First-principles data

TiN(111), with a full layer of O in the places of the next N, and H on one O in three versus methylated amorphous SiO2 (a model of SiOCH), with 2.8 Si-CH3 and 1.4 OH per nm², initial uptake of bis(ethylcyclopentadienyl)ruthenium after the inhibitor butylphosphonic acid (100 Pa; a full layer wherever it stays), P_prec = 10 Pa by transition-state theory on optB88-vdW//r2SCAN+rVV10 (no better than guessing on published processes) (remark: r2SCAN+rVV10 missed its lab check on sticking probabilities; first steps on ideal surfaces, not a film's selectivity; one patch of a glass that a learned potential made; the slab may have a lower form; this approach missed its lab check on selectivity; uptake on oxidised TiN is rough) => log10 of the uptake rate on oxidised TiN over that on SiOCH (250 °C) 1.4, log10 of the uptake rate on oxidised TiN over that on SiOCH (350 °C) 1.2